NH2NH adsorbed on O-precovered Mo(110) with 6.2 O atoms per nm², surface cell area 1.12 nm²
functional: rev-vdW-DF2
shortest adsorbate-to-substrate N–Mo bond distance: 2.12 Å
internal N-H bond length of the adsorbate: 1.03 Å
intramolecular N–N bond length of the adsorbed species: 1.45 Å